CaPt$_2$GaSi (space group #67), iron at the platinum position (Fe$_{Pt}$) (5-fold site), 1 out of 12 by HSE12s => density of states within about 0.4 eV of the Fermi level 0.420 states/eV per atom, spin polarisation near the Fermi level -0.11 %, net spin moment of the cell 3.525 μB, largest spin moment on one atom 3.324 μB
FeIr$_3$ (space group #123), cadmium at the iridium position (Cd$_{Ir}$) (site 1 of 2), 1 out of 24 by DFT-r2SCAN => density of states within about 0.4 eV of the Fermi level 0.876 states/eV per atom, net spin moment of the cell 0.001 μB, largest spin moment on one atom 3.137 μB